Computed values

An In atom (bonded to 6 O at 2.14 to 2.30 Å) in low-density amorphous structure of InGaZnO4 at 5.24 grams per cubic centimetre (defect-free, quenched sample 2) was studied in r²SCAN (remark: such values missed their lab check, which had only other elements; a learned potential made the glass), where its quadrupole coupling C_Q of ¹¹⁵In equals 57 MHz and its field-gradient asymmetry η equals 0.75. Within LAK on r2SCAN geometries, an In atom (bonded to 5 O; to 4 O without the defect; 2.70 Å from the defect) at interstitial H (charge -1; as a hydroxyl; nearest metals Zn at 2.4 Å, Zn at 2.4 Å, Zn at 2.5 Å, In at 2.7 Å and In at 3.0 Å) in amorphous oxide of In and Zn in the atomic ratio 1:1 (remark: such values missed their lab check, which had only other elements; a learned potential made the glass; it may ionize in a larger cell; metals trap two of the electrons, and in HSE06 such forms are almost never as stable as charge +1) is found to have a quadrupole coupling C_Q of ¹¹⁵In of 146 MHz. An In atom (bonded to 6 O at 2.16 to 2.36 Å) in amorphous form of In2O3 (defect-free, quenched sample 4) was studied in r²SCAN (remark: such values missed their lab check, which had only other elements; a learned potential made the glass), where its quadrupole coupling C_Q of ¹¹⁵In equals 190 MHz and its field-gradient asymmetry η equals 0.52. An In atom (bonded to 5 O and 1 H; to 6 O without the defect; 2.29 Å from the defect) at an O vacancy holding one H (charge +1; as H on metal; the missing O was bonded to 3 In and 1 Ga; nearest metals Ga at 2.0 Å, In at 2.3 Å, In at 2.4 Å, In at 2.5 Å and In at 2.9 Å) in In-Ga-Zn oxide (amorphous, 3:1:1 metal atomic ratio) was studied in HSE06 on r2SCAN geometries (remark: such values missed their lab check, which had only other elements; a learned potential made the glass), where its quadrupole coupling C_Q of ¹¹⁵In equals -246 MHz. An In atom (bonded to 5 O at 2.06 to 2.17 Å) in amorphous oxide of In and Ga in the atomic ratio 1:1 (defect-free, quenched sample 1) was studied in HSE06 on r2SCAN geometries (remark: such values missed their lab check, which had only other elements; a learned potential made the glass; the sign means little, as η is near 1), where its quadrupole coupling C_Q of ¹¹⁵In equals -225 MHz. An In atom (bonded to 5 O; 3.14 Å from the defect) at an O vacancy holding two H (charge +2; as one H on metal and a hydroxyl; the missing O was bonded to 3 In; nearest metals In at 1.9 Å, In at 2.1 Å, In at 2.3 Å, In at 3.1 Å and Ga at 3.3 Å) in In-Ga-Zn oxide (amorphous, 2:1:1 metal atomic ratio) was studied in r²SCAN (remark: such values missed their lab check, which had only other elements; a learned potential made the glass), where its quadrupole coupling C_Q of ¹¹⁵In equals -125 MHz and its field-gradient asymmetry η equals 0.68. Within HSE06 on r2SCAN geometries, an In atom (with a share of the trapped electrons; neighbours O at 2.05, 2.18, 2.25, 2.29 and 2.35 Å; nearest metal In at 2.99 Å; 1.94 Å from the defect) at an O vacancy (charge 0; the missing O was bonded to 3 In and 1 Zn; nearest metals In at 1.9 Å, In at 2.2 Å, Zn at 2.3 Å, In at 2.3 Å and Zn at 3.2 Å) in In-Ga-Zn oxide (amorphous, 4:2:3 metal atomic ratio) (remark: such values missed their lab check, which had only other elements; a learned potential made the glass; it may ionize in a larger cell) is found to have a quadrupole coupling C_Q of ¹¹⁵In of -237 MHz and a field-gradient asymmetry η of 0.66. An In atom (bonded to 6 O; 3.80 Å from the defect) at interstitial H (charge -1; as H on metal; nearest metals In at 1.8 Å, In at 1.9 Å, Ga at 3.1 Å, Ga at 3.3 Å and In at 3.3 Å) in In-Ga-Zn oxide (amorphous, 10:1:1 metal atomic ratio) was studied in LAK on r2SCAN geometries (remark: such values missed their lab check, which had only other elements; a learned potential made the glass; usually not the lowest form at this charge; includes a lasting rearrangement of the glass), where its quadrupole coupling C_Q of ¹¹⁵In equals 358 MHz. An In atom (bonded to 6 O; to 5 O without the defect; 3.57 Å from the defect) at interstitial H (charge -1; as H on metal; nearest metals In at 1.8 Å, In at 2.1 Å, Ga at 3.3 Å, Zn at 3.4 Å and In at 3.6 Å) in amorphous In-Ga-Zn oxide (In:Ga:Zn = 2:2:1) was studied in r²SCAN (remark: such values missed their lab check, which had only other elements; a learned potential made the glass; usually not the lowest form at this charge), where its quadrupole coupling C_Q of ¹¹⁵In equals -311 MHz and its field-gradient asymmetry η equals 0.40. An In atom (bonded to 6 O; 3.38 Å from the defect) at interstitial H (charge -1; as H on metal; nearest metals Ga at 1.7 Å, In at 1.7 Å, Ga at 2.6 Å, In at 2.9 Å and In at 3.4 Å) in amorphous In-Ga oxide (In:Ga = 3:1) was studied in LAK on r2SCAN geometries (remark: such values missed their lab check, which had only other elements; a learned potential made the glass; usually not the lowest form at this charge; includes a lasting rearrangement of the glass; the sign means little, as η is near 1), where its quadrupole coupling C_Q of ¹¹⁵In equals -92 MHz. Within LAK on r2SCAN geometries, an In atom (bonded to 6 O and 1 H; to 6 O without the defect; 2.40 Å from the defect) at an O vacancy holding two H (charge 0; as two H on metals; the missing O was bonded to 2 In and 1 Zn; nearest metals In at 2.0 Å, Zn at 2.3 Å, In at 2.4 Å, Ga at 2.8 Å and Ga at 3.4 Å) in amorphous In-Ga-Zn oxide (In:Ga:Zn = 3:2:1) (remark: such values missed their lab check, which had only other elements; a learned potential made the glass) is found to have a quadrupole coupling C_Q of ¹¹⁵In of 137 MHz. An In atom (bonded to 6 O; 3.60 Å from the defect) at an O vacancy holding one H (charge -1; as H on metal; the missing O was bonded to 1 In, 1 Ga and 1 Zn; nearest metals Ga at 1.8 Å, Zn at 2.0 Å, In at 2.5 Å, Zn at 3.0 Å and Zn at 3.3 Å) in In-Ga-Zn oxide (amorphous, 2:1:2 metal atomic ratio) was studied in LAK on r2SCAN geometries (remark: such values missed their lab check, which had only other elements; a learned potential made the glass; it may ionize in a larger cell; metals trap two of the electrons, and in HSE06 such forms are almost never as stable as charge +1; includes a lasting rearrangement of the glass), where its quadrupole coupling C_Q of ¹¹⁵In equals -152 MHz. An In atom (neighbours O at 2.12, 2.15, 2.17 and 2.26 Å; H at 1.85 Å; nearest metal Zn at 3.14 Å; 1.85 Å from the defect) at an O vacancy holding two H (charge 0; as two H on metals; the missing O was bonded to 1 In, 1 Ga and 1 Zn; nearest metals Zn at 1.9 Å, Ga at 1.9 Å, In at 2.3 Å, Zn at 3.4 Å and Zn at 3.5 Å) in In-Ga-Zn oxide (amorphous, 5:1:6 metal atomic ratio) was studied in HSE06 on r2SCAN geometries (remark: such values missed their lab check, which had only other elements; a learned potential made the glass), where its quadrupole coupling C_Q of ¹¹⁵In equals -178 MHz and its field-gradient asymmetry η equals 0.68. An In atom (bonded to 5 O; to 6 O without the defect; 2.66 Å from the defect) at an O vacancy (charge +2; the missing O was bonded to 2 In and 2 Zn; nearest metals In at 2.2 Å, Zn at 2.5 Å, Zn at 2.5 Å, In at 2.7 Å and In at 3.2 Å) in amorphous oxide of In and Zn in the atomic ratio 1:3 was studied in HSE06 on r2SCAN geometries (remark: such values missed their lab check, which had only other elements; a learned potential made the glass), where its quadrupole coupling C_Q of ¹¹⁵In equals -244 MHz. Within r²SCAN, an In atom (bonded to 5 O; 3.72 Å from the defect) at an O vacancy holding one H (charge +1; as H on metal; the missing O was bonded to 3 In and 1 Zn; nearest metals Zn at 1.7 Å, In at 2.2 Å, In at 2.5 Å, In at 2.6 Å and In at 3.4 Å) in In-Ga-Zn oxide (amorphous, 3:1:2 metal atomic ratio) (remark: such values missed their lab check, which had only other elements; a learned potential made the glass; includes a lasting rearrangement of the glass) is found to have a quadrupole coupling C_Q of ¹¹⁵In of -164 MHz and a field-gradient asymmetry η of 0.32.